Calculated properties

r2SCAN gives BaNaP6 in Cm (+1.12% shear deformation between [001] and [010]) a theoretical VBM–CBM gap of 0.00 eV.
PBE predicts that CuTaSe3 in Amm2 has a theoretical VBM–CBM gap of 0.00 eV.
PBE predicts that MnFeNi2 in C2/m (+2% uniaxial strain parallel to [100]) (remark: not the ground state) has a theoretical VBM–CBM gap of 0.00 eV.
PBE predicts that CrAu4 in I4/m (on the lattice of TiAu4) has a theoretical VBM–CBM gap of 0.00 eV.